DFT results

Q: What does PET-MAD-S 1.6 (machine-learned potential) give for ordered Si₀.₅Ge₀.₅ in R3m, no. 160 (-0.5% biaxial strain in the (0001) plane)?
A: The softest optical mode frequency at q = 0 (negative if unstable) is 98.07 cm^-1.

Q: What does PET-OMAD-S (machine-learned potential) give for InSbSe₂ in I4/mcm, no. 140?
A: The softest optical mode frequency at q = 0 (negative if unstable) is -37.48 cm^-1.

Task: estimate the PET-OMat-S (machine-learned potential) result for CrNbC₂ in P4/mmm, no. 123.
Answer: softest optical mode frequency at q = 0 (negative if unstable) -39.72 cm^-1

Q: What does PET-OMat-S+D3(BJ) (machine-learned potential) give for BiSbSeTe2 in R3m?
A: The softest optical mode frequency at q = 0 (negative if unstable) is 46.07 cm^-1.

Q: What does r2SCAN meta-GGA give for ordered CuI₀.₂₅Cl₀.₇₅ in P4̄3m, no. 215?
A: The softest optical mode frequency at q = 0 (negative if unstable) is 43.91 cm^-1.

Q: What does PET-OMAD-S+D3(BJ) (machine-learned potential) give for 2H-WSe2 in P63/mmc (at 1.5 GPa)?
A: The softest optical mode frequency at q = 0 (negative if unstable) is 32.22 cm^-1.

Task: estimate the DFT (PBE) result for CrN in P-6m2.
Answer: softest optical mode frequency at q = 0 (negative if unstable) 561.0 cm^-1

Task: estimate the PET-OMat-S (machine-learned potential) result for BaTiSe₂H₂ in Pmm2, no. 25.
Answer: softest optical mode frequency at q = 0 (negative if unstable) 79.08 cm^-1